MoO8SnY2 in I-4 by GGA-PBEsol -> mean atomic volume 12.3 Å^3/atom
ordered LiInSe0.5S1.5 in C2 by GGA-PBEsol -> speed of sound (shear waves, polycrystal) 2.034 km/s, elastic Debye temperature θ_D 237.7 K
MgPt3Se8 in R-3m by HSE06+D3(BJ) -> mean atomic volume 20.6 Å^3/atom
half-Heusler GaPtTa, -2% [110] uniaxial strain by r²SCAN -> mean atomic volume 18.1 Å^3/atom
AuCuHgS4Si in I-4 by DFT-LDA -> formation energy -0.41 eV per atom
MoO6Sr3 in C2/m, fixed Ba3MoO6 cell by DD-RSH-CAM -> calculated lowest direct band-gap energy E_dir 4.772 eV
BeCdGeO3S in P1 by r²SCAN+D3(BJ) -> orientationally averaged electronic relative permittivity ε_r,∞ 4.026, polarization-averaged long-wavelength refractive index 2.006
ordered BaZn0.75Hg0.25As in P1 by PBE0 -> calculated E_gap 1.44 eV
MgN2Zr in I41/amd by HSE -> calculated E_gap 1.61 eV
CuMo2Nb in P4/mmm by r²SCAN -> DOS near E_F (about ±0.2 eV) 0.689 states/eV per atom, average v_F 5.433 10⁵ m/s, intraband plasma frequency ω_p (isotropic average) 6.496 eV, ab-plane unscreened plasma frequency 6.706 eV, c-axis Drude plasma frequency 6.056 eV, orientation-averaged ρλ product 7.495 10⁻¹⁶ Ω m²
BaGe2Pt3 in P6/mmm by GGA-PBEsol -> intraband plasma frequency ω_p (isotropic average) 5.480 eV, ab-plane unscreened plasma frequency 4.237 eV, c-axis Drude plasma frequency 7.361 eV, orientation-averaged ρλ product 10.95 10⁻¹⁶ Ω m², in-plane ρλ product 14.14 10⁻¹⁶ Ω m², out-of-plane (c-axis) ρλ product 7.542 10⁻¹⁶ Ω m²
NbO4Sc in Pnc2 by r²SCAN (remark: without LO-TO splitting) -> ω_max(Γ) 844 1/cm